With TASK, we obtain for near-interfacial O_i defect in an a-Hf0.5Zr0.5O2/a-SiO2 stack (5.8 Å from interface 2 in a-Hf0.5Zr0.5O2, bonded to 2 O for q = +2 and to 1 Hf + 2 Zr for q = -2) (remark: one site in one model; the defect moves or rebonds away from this site; not converged with the cell's size; its depth differs with its charge; the same calculation in HSE06 missed its lab check) an effective correlation energy U (charge -1) of -0.80 eV.
With G0W0@ωB97X-D3(BJ)//ωB97X-D3(BJ), we obtain for gaseous GeHBr2 (name: dibromogermyl radical) (remark: not checked against measurements) a binding energy of occupied level 7 (counted from the highest, with levels of like energy grouped) of 13.0 eV, a binding energy of occupied level 8 (counted from the highest, with levels of like energy grouped) of 13.0 eV, a binding energy of occupied level 9 (counted from the highest, with levels of like energy grouped) of 13.5 eV, a binding energy of occupied level 10 (counted from the highest, with levels of like energy grouped) of 17.5 eV, a binding energy of occupied level 11 (counted from the highest, with levels of like energy grouped) of 18.1 eV and a binding energy of occupied level 12 (counted from the highest, with levels of like energy grouped) of 24.2 eV.
Calculations on a C atom (in C5H12CuNO; bonded to 3 H and N; 1.3 Å above the adsorbate-free surface's top heavy atom) of the adsorbed product of the step O-H* + Cu(dmap)2 → O-Cu(dmap)* + Hdmap (dmap = 1-dimethylamino-2-propoxo) on OH-terminated α-cristobalite SiO2(101) bearing 4.9 single Si–OH groups per square nanometer (adsorbate coverage of 0.61 per nm²) with HSE06 ΔSCF on r²SCAN+rVV10 geometries (remark: not checked against measurements; the product may have lower forms) yield a core-level C 1s binding-energy shift (relative to C bonded to 4 H in gaseous CH4) of 0.89 eV.
Calculations on Cr replacing Nb in trigonal LiNbO3 with DD-RSH-CAM (remark: less sure for a partly filled d or f shell; a charge may not be stable; this method missed its lab check) yield a transition level below conduction band (-2/-3) of 0.47 eV.
Calculations on the reaction Ru(cymene)(chd)* → Ru(cyclo[CH2CHCHCHCHCH])(cymene)* + H* on Ru(10-15) precovered with 5.9 O per nm² (1.69 nm² cell, chd: 1,3-cyclohexadiene, cymene: p-cymene) with RPBE//rev-vdW-DF2 (remark: the layer rearranges into a higher form than its reference, and a lower one may exist; an adsorbate's ring lies on the surface, and has nearly left its metal; an adsorbed state may be short-lived; it may split as it lands; the barrier may be far too high, as the path may not begin at the reactant's lowest pose; the search may have missed a lower arrangement of the layer; the reactant is unbound in this method, so this means little) yield an activation barrier from the adsorbed reactant of 0.47 eV.
With optB88-vdW//rev-vdW-DF2, we obtain for AlH(CH3) adsorbed on the CO-precovered (6.6 nm⁻²), Al/Co-terminated CoAl(110) surface (A = 0.91 nm²) (remark: the same calculation in rev-vdW-DF2 missed its lab check on clean surfaces) a formation energy (against Al(s) and CH4(g)) of -1.09 eV and a change in adsorption energy from the clean surface (positive if weaker) of 0.49 eV.
Calculations on a C atom (in C8H10O2Ru; bonded to 3 C and Ru; one of 2 alike) of the adsorbed product of the step Ru(dmbd)(CO)3 → Ru(dmbd)(CO)2* + CO* (dmbd = 2,3-dimethylbutadiene) on bare W(110) (coverage 0.88 per nm²) with PBEsol ΔSCF on r²SCAN+rVV10 geometries (remark: not checked against measurements; the product may have lower forms; a charge-transfer final state, so the main line may lie higher) yield a core-level C 1s binding-energy shift (relative to C bonded to 3 C and Ru in gaseous Ru(dmbd)(CO)3, after adding the adsorbate-free surface's work function) of -1.39 eV.
Calculations on monoclinic (P21/c) ZrO2 with Zn on 6.25% of the cation sites and Mo on 6.25% of the cation sites (stress-free, one quasi-random Zr28Zn2Mo2O64 cell) with r²SCAN+rVV10 yield a mean static permittivity (at fixed strain) of 21.9, a lowest principal static permittivity (at fixed strain) of 17.7, a middle principal static permittivity (at fixed strain) of 23.5 and a highest principal static permittivity (at fixed strain) of 24.7.
With PBEsol + defect scattering theory, we obtain for interstitial W next to a vacancy of Si in NiSi2 [Fm-3m] (in a hole beside the vacant site) (remark: not checked against measurements; the real crystal may never be dilute in its defects) a residual resistivity in the dilute limit of 28.2 μΩ cm per at.%.
Calculations on an O atom (of a hydroxyl; neighbours Ga at 2.02 Å (which has 5 O), Ga at 2.04 Å (6 O), Ga at 2.23 Å (5 O); H at 0.969 Å; 0.97 Å from the defect) at interstitial H (charge -1; as a hydroxyl; nearest metals Ga at 2.4 Å, Ga at 2.5 Å, In at 2.6 Å, Ga at 2.7 Å and In at 2.9 Å) in amorphous InGaZnO_x (In/Ga/Zn molar ratio 2/3/1) with LAK on r²SCAN geometries (remark: such values missed their lab check; a learned potential made the glass; it may ionize in a larger cell; metals trap two of the electrons, and in HSE06 such forms are almost never as stable as charge +1; the sign means little, as η is near 1) yield a quadrupole coupling C_Q of ¹⁷O of -6.96 MHz and a field-gradient asymmetry η of 0.82.
With r²SCAN with HSE06 band edges, we obtain for Zn replacing Al in cubic ordered In0.25Al0.75As [P-43m] (alloy with an ordered atomic arrangement) (remark: this method missed its lab check) a highest stable charge of 0.00 e and a lowest stable charge of -1 e.
With LAK on r²SCAN geometries, we obtain for a Zn atom (bonded to 4 O; 3.08 Å from the defect) at an O vacancy with one H 2.5 Å away (charge -1; as H on metal; the missing O was bonded to 1 In and 3 Zn; the metals nearest to the vacant site are Zn at 1.5 Å, Zn at 1.7 Å, In at 2.1 Å, Zn at 2.1 Å and Zn at 3.1 Å) in amorphous In-Zn oxide (In:Zn = 1:3) (remark: such values missed their lab check; a learned potential made the glass; it may ionize in a larger cell; metals trap two of the electrons, and in HSE06 such forms are almost never as stable as charge +1) a quadrupole coupling C_Q of ⁶⁷Zn of -16.2 MHz.